Calculated properties

Q: What does DFT-r2SCAN give for Sr<sub>2</sub>OI<sub>2</sub> in Cmmm?
A: The m<sub>e</sub>* is 0.64 mₑ.